First-principles data

According to r2SCAN+rVV10, Ta4WMo2As2 in I4/mmm, #139 has a mean specific surface energy of the Wulff polyhedron of 1.10 J/m^2, a fraction of the Wulff shape covered by the predominant {hkl} family of 70 %, a Wulff shape flatness of 4.46, an equilibrium crystal shape (ECS) elongation of 1, a sphericity of the equilibrium crystal shape of 0.64 and a formation energy of a 5 nm nanoparticle of -0.088 eV/atom.

At the r²SCAN level, Sc7Si6S in Pmmn, #59 shows a mean specific surface energy of the Wulff polyhedron of 0.93 J/m^2, a fraction of the Wulff shape covered by the predominant {hkl} family of 45 %, a Wulff shape flatness of 1.8, an equilibrium crystal shape (ECS) elongation of 1.12, a sphericity of the equilibrium crystal shape of 0.81 and a formation energy of a 5 nm nanoparticle of -0.892 eV/atom.

At the r²SCAN level, NaNb9W4S2 in P4/mmm, #123 shows a mean specific surface energy of the Wulff polyhedron of 0.81 J/m^2, a fraction of the Wulff shape covered by the predominant {hkl} family of 74 %, a Wulff shape flatness of 5.31, an equilibrium crystal shape (ECS) elongation of 1, a sphericity of the equilibrium crystal shape of 0.59 and a formation energy of a 5 nm nanoparticle of -0.135 eV/atom.

When Si3N4 (phase not stated) is measured, the mean surface energy is 1.8 J/m² (powder, clean, not oxidised). According to r²SCAN, silicon nitride (Si3N4) in C2/m, #12 has a mean specific surface energy of the Wulff polyhedron of 1.83 J/m^2, a fraction of the Wulff shape covered by the predominant {hkl} family of 41 %, a Wulff shape flatness of 1.65, an equilibrium crystal shape (ECS) elongation of 1.04, a sphericity of the equilibrium crystal shape of 0.86 and a formation energy of a 5 nm nanoparticle of -0.999 eV/atom.

At the r²SCAN level, Pt2Si in I4/mmm shows a mean specific surface energy of the Wulff polyhedron of 1.49 J/m^2, a fraction of the Wulff shape covered by the predominant {hkl} family of 51 %, a Wulff shape flatness of 1.06, an equilibrium crystal shape (ECS) elongation of 1, a sphericity of the equilibrium crystal shape of 0.94 and a formation energy of a 5 nm nanoparticle of -0.587 eV/atom.

According to r²SCAN, CaTi2O5 in Cmcm, #63 has a mean specific surface energy of the Wulff polyhedron of 0.84 J/m^2, a fraction of the Wulff shape covered by the predominant {hkl} family of 31 %, a Wulff shape flatness of 1.03, an equilibrium crystal shape (ECS) elongation of 1.02, a sphericity of the equilibrium crystal shape of 0.92 and a formation energy of a 5 nm nanoparticle of -3.249 eV/atom.

At the r²SCAN level, Y3InAs4 in Pm-3m shows a mean specific surface energy of the Wulff polyhedron of 0.62 J/m^2, a fraction of the Wulff shape covered by the predominant {hkl} family of 100 %, a Wulff shape flatness of 1, an equilibrium crystal shape (ECS) elongation of 1 and a formation energy of a 5 nm nanoparticle of -1.192 eV/atom.

According to r2SCAN+rVV10, KPd2InGe in P4/nmm, #129 has a mean specific surface energy of the Wulff polyhedron of 0.40 J/m^2, a fraction of the Wulff shape covered by the predominant {hkl} family of 62 %, a Wulff shape flatness of 3.06, an equilibrium crystal shape (ECS) elongation of 1, a sphericity of the equilibrium crystal shape of 0.72 and a formation energy of a 5 nm nanoparticle of -0.304 eV/atom.

At the r²SCAN level, D022 TaPt3 shows a mean specific surface energy of the Wulff polyhedron of 2.16 J/m^2, a Wulff shape flatness of 1.14, an equilibrium crystal shape (ECS) elongation of 1, a sphericity of the equilibrium crystal shape of 0.92 and a formation energy of a 5 nm nanoparticle of -0.484 eV/atom.

At the r²SCAN level, Ta2SbO6F3 in I222 shows a mean specific surface energy of the Wulff polyhedron of 0.43 J/m^2, a fraction of the Wulff shape covered by the predominant {hkl} family of 54 %, a Wulff shape flatness of 1.05, an equilibrium crystal shape (ECS) elongation of 3.39, a sphericity of the equilibrium crystal shape of 0.76 and a formation energy of a 5 nm nanoparticle of -2.672 eV/atom.

At the r2SCAN+rVV10 level, KTi2W5Bi in P4/nmm, #129 shows a mean specific surface energy of the Wulff polyhedron of 0.44 J/m^2, a fraction of the Wulff shape covered by the predominant {hkl} family of 85 %, a Wulff shape flatness of 11.38, an equilibrium crystal shape (ECS) elongation of 1 and a sphericity of the equilibrium crystal shape of 0.41.

At the r²SCAN level, Gd4Bi2O9 in I4/m, #87 shows a mean specific surface energy of the Wulff polyhedron of 0.70 J/m^2, a fraction of the Wulff shape covered by the predominant {hkl} family of 54 %, a Wulff shape flatness of 1, an equilibrium crystal shape (ECS) elongation of 1.26, a sphericity of the equilibrium crystal shape of 0.90 and a formation energy of a 5 nm nanoparticle of -2.802 eV/atom.

At the r²SCAN level, magnesium selenite (MgSeO3) in C2/c, #15 shows a mean specific surface energy of the Wulff polyhedron of 0.50 J/m^2, a fraction of the Wulff shape covered by the predominant {hkl} family of 34 %, a Wulff shape flatness of 1.45, an equilibrium crystal shape (ECS) elongation of 1.26, a sphericity of the equilibrium crystal shape of 0.86 and a formation energy of a 5 nm nanoparticle of -1.731 eV/atom.

At the r²SCAN level, Hf2AlN MAX phase shows a mean specific surface energy of the Wulff polyhedron of 1.94 J/m^2, a fraction of the Wulff shape covered by the predominant {hkl} family of 35 %, a Wulff shape flatness of 1, an equilibrium crystal shape (ECS) elongation of 1.32, a sphericity of the equilibrium crystal shape of 0.94 and a formation energy of a 5 nm nanoparticle of -0.928 eV/atom.

According to r2SCAN+rVV10, Na2ThBr4Cl2 in P42/mnm, #136 (face: (0 0 1)) has a mean specific surface energy of the Wulff polyhedron of 0.20 J/m^2, a fraction of the Wulff shape covered by the predominant {hkl} family of 49 %, a Wulff shape flatness of 1, an equilibrium crystal shape (ECS) elongation of 1.04, a sphericity of the equilibrium crystal shape of 0.91 and a formation energy of a 5 nm nanoparticle of -1.979 eV/atom.

At the r²SCAN level, Hg4Zr11N10 in P-3m1, #164 shows a mean specific surface energy of the Wulff polyhedron of 1.02 J/m^2, a fraction of the Wulff shape covered by the predominant {hkl} family of 61 %, a Wulff shape flatness of 2.92, an equilibrium crystal shape (ECS) elongation of 1 and a formation energy of a 5 nm nanoparticle of -1.415 eV/atom.

According to r2SCAN+rVV10, Bi4Si3O12 in I-43d has a mean specific surface energy of the Wulff polyhedron of 1.05 J/m^2, a Wulff shape flatness of 1, an equilibrium crystal shape (ECS) elongation of 1, a sphericity of the equilibrium crystal shape of 0.95 and a formation energy of a 5 nm nanoparticle of -2.111 eV/atom.

According to r²SCAN, Li5Ta6Se12 in P-31m, #162 (remark: with most of the surface rearranged) has a mean specific surface energy of the Wulff polyhedron of 0.50 J/m^2, a fraction of the Wulff shape covered by the predominant {hkl} family of 49 %, a Wulff shape flatness of 1.78, an equilibrium crystal shape (ECS) elongation of 1, a sphericity of the equilibrium crystal shape of 0.81 and a formation energy of a 5 nm nanoparticle of -1.016 eV/atom.

According to r²SCAN, gamma′-V2O5 in Pnma has a mean specific surface energy of the Wulff polyhedron of 0.35 J/m^2, a fraction of the Wulff shape covered by the predominant {hkl} family of 37 %, a Wulff shape flatness of 1.25, an equilibrium crystal shape (ECS) elongation of 1.52, a sphericity of the equilibrium crystal shape of 0.86 and a formation energy of a 5 nm nanoparticle of -2.417 eV/atom.

According to r2SCAN+rVV10, Sr2Hf3Zn7 in P-3m1, #164 has a mean specific surface energy of the Wulff polyhedron of 0.79 J/m^2, a fraction of the Wulff shape covered by the predominant {hkl} family of 63 %, a Wulff shape flatness of 3.04, an equilibrium crystal shape (ECS) elongation of 1, a sphericity of the equilibrium crystal shape of 0.73 and a formation energy of a 5 nm nanoparticle of -0.072 eV/atom.

According to r²SCAN, CdAl8B14 in P-6m2, #187 has a mean specific surface energy of the Wulff polyhedron of 0.81 J/m^2, a fraction of the Wulff shape covered by the predominant {hkl} family of 57 %, a Wulff shape flatness of 3.83, an equilibrium crystal shape (ECS) elongation of 1 and a formation energy of a 5 nm nanoparticle of 0.069 eV/atom.

At the r²SCAN level, NaSr2YOs4Si4 in P4/mmm, #123 shows a mean specific surface energy of the Wulff polyhedron of 0.64 J/m^2, a fraction of the Wulff shape covered by the predominant {hkl} family of 72 %, a Wulff shape flatness of 4.97, an equilibrium crystal shape (ECS) elongation of 1, a sphericity of the equilibrium crystal shape of 0.62 and a formation energy of a 5 nm nanoparticle of -0.397 eV/atom.

At the r²SCAN level, NaHg2AlO4 in P2/c, #13 shows a mean specific surface energy of the Wulff polyhedron of 0.51 J/m^2, a fraction of the Wulff shape covered by the predominant {hkl} family of 56 %, a Wulff shape flatness of 1.05, an equilibrium crystal shape (ECS) elongation of 2, a sphericity of the equilibrium crystal shape of 0.85 and a formation energy of a 5 nm nanoparticle of -1.479 eV/atom.

According to r²SCAN, Co12Ni9Te4 in P4mm, #99 has a mean specific surface energy of the Wulff polyhedron of 0.40 J/m^2, a fraction of the Wulff shape covered by the predominant {hkl} family of 82 %, a Wulff shape flatness of 8.18, an equilibrium crystal shape (ECS) elongation of 1 and a sphericity of the equilibrium crystal shape of 0.49.

At the r²SCAN level, AgPt3F16 in P-1, #2 shows a mean specific surface energy of the Wulff polyhedron of 0.14 J/m^2, a fraction of the Wulff shape covered by the predominant {hkl} family of 41 %, a Wulff shape flatness of 1.41, an equilibrium crystal shape (ECS) elongation of 2.25, a sphericity of the equilibrium crystal shape of 0.71 and a formation energy of a 5 nm nanoparticle of -1.360 eV/atom.

According to r2SCAN+rVV10, ordered CsTe0.5Se1.5 in P21/c, #14 has a mean specific surface energy of the Wulff polyhedron of 0.23 J/m^2, a fraction of the Wulff shape covered by the predominant {hkl} family of 19 %, a Wulff shape flatness of 1.08, an equilibrium crystal shape (ECS) elongation of 1.15, a sphericity of the equilibrium crystal shape of 0.95 and a formation energy of a 5 nm nanoparticle of -0.805 eV/atom.

According to r²SCAN, yttrium metaborate (YB3O6) in P63/mmc, #194 has a mean specific surface energy of the Wulff polyhedron of 0.58 J/m^2, a fraction of the Wulff shape covered by the predominant {hkl} family of 74 %, a Wulff shape flatness of 2.3, an equilibrium crystal shape (ECS) elongation of 1, a sphericity of the equilibrium crystal shape of 0.80 and a formation energy of a 5 nm nanoparticle of -2.791 eV/atom.

At the r²SCAN level, Rb5Mn2O8(O2)2 in P-1, #2 shows a mean specific surface energy of the Wulff polyhedron of 0.21 J/m^2, a fraction of the Wulff shape covered by the predominant {hkl} family of 32 %, a Wulff shape flatness of 1.11, an equilibrium crystal shape (ECS) elongation of 1.3, a sphericity of the equilibrium crystal shape of 0.88 and a formation energy of a 5 nm nanoparticle of -1.439 eV/atom.

At the r²SCAN level, Er3Zn4Si4 in C2/m, #12 shows a mean specific surface energy of the Wulff polyhedron of 1.06 J/m^2, a fraction of the Wulff shape covered by the predominant {hkl} family of 35 %, a Wulff shape flatness of 1.68, an equilibrium crystal shape (ECS) elongation of 1.04, a sphericity of the equilibrium crystal shape of 0.87 and a formation energy of a 5 nm nanoparticle of -0.377 eV/atom.

At the r²SCAN level, NaCu6Rh9O18 in P31m, #157 shows a mean specific surface energy of the Wulff polyhedron of 0.63 J/m^2, a fraction of the Wulff shape covered by the predominant {hkl} family of 63 %, a Wulff shape flatness of 3.45, an equilibrium crystal shape (ECS) elongation of 1, a sphericity of the equilibrium crystal shape of 0.69 and a formation energy of a 5 nm nanoparticle of -0.785 eV/atom.

According to r2SCAN+rVV10, Rb2BaSi2Te2O12 in R-3 has a mean specific surface energy of the Wulff polyhedron of 0.45 J/m^2, a fraction of the Wulff shape covered by the predominant {hkl} family of 59 %, a Wulff shape flatness of 2.65, an equilibrium crystal shape (ECS) elongation of 1, a sphericity of the equilibrium crystal shape of 0.75 and a formation energy of a 5 nm nanoparticle of -2.068 eV/atom.

At the r²SCAN level, InNb2CS2 in R-3m shows a mean specific surface energy of the Wulff polyhedron of 0.53 J/m^2, a fraction of the Wulff shape covered by the predominant {hkl} family of 49 %, a Wulff shape flatness of 2.55, an equilibrium crystal shape (ECS) elongation of 1, a sphericity of the equilibrium crystal shape of 0.77 and a formation energy of a 5 nm nanoparticle of -0.817 eV/atom.